When CaNiGe3 in Cmmm is calculated with r2SCAN meta-GGA, the volume-normalized absorption cross section of a small nanosphere in water (400–700 nm) is 15 μm²/μm³ and the volume-normalized absorption cross section of a small nanosphere in water (700–1350 nm) is 6.9 μm²/μm³.
We ran r2SCAN+rVV10 on LaYBiTe in R3m and found that its Fermi-level DOS projected onto Te 5p orbitals (per eV per Te atom) is 0.063.